We ran r2SCAN meta-GGA on InSb (F-43m) (in shear on (111) along [1-10], other stresses relaxed) and found that its elastic strain energy per atom at a shear strain of 1.4% is 0.4 meV per atom, its elastic strain energy per atom at a shear strain of 3.5% is 2.4 meV per atom, its elastic strain energy per atom at a shear strain of 7% is 9.6 meV per atom, its elastic strain energy per atom at a shear strain of 10.5% is 21.4 meV per atom, its elastic strain energy per atom at a shear strain of 14% is 37.2 meV per atom and its elastic strain energy per atom at a shear strain of 17.5% is 56.8 meV per atom. We ran r2SCAN meta-GGA on an O atom (bonded to 3 Ga and 1 Zn; 3.53 Å from the defect) at interstitial H (charge -1; as a hydroxyl; nearest metals Zn at 2.4 Å, Zn at 2.4 Å, Zn at 2.5 Å, Zn at 2.6 Å and Ga at 2.7 Å) in amorphous gallium-zinc oxide (1:1 Ga:Zn) (remark: such values missed their lab check; a learned potential made the glass; metals trap two of the electrons; includes a lasting rearrangement of the glass) and found that its ¹⁷O quadrupole coupling C_Q (eQV_zz/h) is 2.32 MHz and its quadrupolar asymmetry parameter η$_Q$ is 0.66. We ran optB88-vdW//rev-vdW-DF2 on HI adsorbed on Ru(0001) precovered with 0.6 cymene per nm² (1.59 nm² cell, cymene: p-cymene) (remark: the same calculation in rev-vdW-DF2 missed its lab check on clean surfaces; an adsorbed state may be short-lived) and found that its adsorption energy E$_{ads}$ (negative = bound) is -0.78 eV. We ran ωB97M-V/SMD//B3LYP-D4 on Si–Si bond rupture on H₂O attack in aqueous medium (silicon represented by the cluster Si(SiH$_3$)F$_2$–SiH$_3$) (with 1 more explicit water, in pure H2O, direct path bypassing any adduct) (remark: this method missed its lab check) and found that its electronic part (gas phase) of the Gibbs activation barrier at 25 °C is 181.9 kJ/mol, its solvation part of ΔG$_{act}$ (continuum model, T = 25 °C) is -114.6 kJ/mol, its contribution of the zero-point energy change to the free energy of activation at 25 °C is 2.4 kJ/mol, its thermal enthalpy contribution to the Gibbs free energy of activation at 25 °C is -3.0 kJ/mol and its activation entropy term −TΔS‡ at 25 °C is 40.3 kJ/mol. We ran DD-PBE0 on HSE06 geometries on the $\mathrm{Ca_{Al}}$-$\mathrm{Hf_{Al}}$ complex in wurtzite AlN (charge -1, spin 1/2, about C1 symmetry, nucleus: Al with 4 N at 1.89 to 1.92 Å, 2.99 Å from the atom with the most spin) and found that its ²⁷Al nuclear quadrupole coupling constant (NQCC) is -1.84 MHz and its site spin magnetisation (Voronoi-cell integration) is 0.111 electrons. When N on O's site with added H near the interface of amorphous Al2O3 on amorphous InGaZn4O7 (0.3 Å into the amorphous Al2O3 from interface 1) is calculated with HISS (remark: one site in one model; includes a wider rearrangement of the stack; an unsure charge correction; the same calculation in HSE06 missed its lab check), the E$_t$ − E$_v$ (+6/+3), a-InGaZn$_4$O$_7$ is 1.25 eV. We ran PBEsol on HSE06 geometries on the $\mathrm{Al_{C}}$-$\mathrm{B_{C}}$ complex in cubic diamond (C) (charge +1, spin 1/2, about Cs symmetry, nucleus: C with 4 C at 1.50 to 1.56 Å, 1.5 Å from the atom with the most spin, mean of 2 alike) (remark: probably depends on the cell's size) and found that its isotropic HFCC for ¹³C is -3.71 MHz, its ¹³C anisotropic hyperfine parameter b (A∥ = a + 2b) is 2.76 MHz and its site spin magnetisation (Voronoi-cell integration) is 0.017 electrons. We ran HISS + one-dimensional multiphonon theory with HSE06 coupling on the $\mathrm{N_{O}}$-$\mathrm{H_{i}}$ complex in wurtzite ZnO (total magnetic moment 1 μB for q = +1 and 0 μB for q = 0, metastable configuration at q = 0) (remark: the carrier changes its orbital on the way; one vibration describes it poorly; from an extrapolated curve; near or past the s-wave limit, so it only shows fast capture; such values missed their lab check badly, and real capture can be far faster) and found that its hole capture cross-section σ$_p$ at 300 K via direct multiphonon emission, defect charge q = 0 before capture is 1.6e-13 cm². We ran PBE0-D3(BJ)/SMD//B3LYP-D4 on the aqueous oxidation of the Si-P bond of SiH2(OH)-PH2 (a cluster model of phosphorus-doped silicon) by H2SO5 (3 additional explicit water molecules, 1 M preassociated etchant, stepwise oxidation) (remark: this method missed its lab check) and found that its product-complex free energy at 25 °C, referenced to the free reactants is -407.3 kJ/mol. We ran r2SCAN meta-GGA on interstitial B in Mo (Im-3m) (108-site supercell) and found that its greatest principal value of the double-force tensor is 28.1 eV. We ran GGA-PBEsol on the band of the Si-O stretch of OH bonded to Si (the higher in wavenumber of 2 such; one mode per cell) at the reacting site after the step O-Ru(EtCp)* + N2H4 → O-Ru(NHNH2)* + EtCpH (earlier: Ru(EtCp)(dmpd) binds at O-H and loses dmpd as Hdmpd; dmpd = 2,4-dimethylpentadienyl) on α-cristobalite SiO2(101) with 4.9 single silanols per nm² (1.6 nm² cell) (remark: such values missed their lab check in r2SCAN+rVV10; the product may have lower forms) and found that its harmonic wavenumber is 977 cm⁻¹. We ran r²SCAN+rVV10 on C2H5SH adsorbed on bare Nb(110) (molecularly adsorbed at 0.81 per nm²) (remark: at best metastable, as a reacted form is lower in r2SCAN+rVV10) and found that its shortest adsorbate–surface S–Nb distance is 2.52 angstrom, its maximum adsorption-induced S–C bond length change is 0.027 angstrom and its maximum adsorption-induced S–H bond length change is 0.021 angstrom.